Computed values

rev-vdW-DF2 predicts that Ni(iPr-dad)2 adsorbed on Al/Ni-terminated NiAl(110) precovered with 8.5 H per nm² (1.64 nm² cell, iPr-dad: 1,4-diisopropyl-1,4-diazabutadiene) has a longest intra-adsorbate C-C bond length of 1.53 Å, a Ni-N bond length of the adsorbed species of 1.90 Å and a longest intra-adsorbate C-N bond length of 1.48 Å.